DFT results

Task: estimate the r2SCAN+rVV10 result for the band of the torsion of OH bonded to Hf (one mode per cell) at the reacting site before the step Hf-O-H* + AlMe3 → Hf-O-AlMe2* + CH4 (earlier: HfCl4 binds at O-H and loses Cl as HCl, then H2O replaces the grafted group's Cl with OH, releasing HCl (three times)) on (101) surface of α-cristobalite SiO2 with 4.9 Q³ silanols/nm² (1.6 nm² cell) (remark: not checked against measurements; less sure, as it couples to atoms that were held).
Answer: infrared intensity (per cell, field normal to the surface) 24 km/mol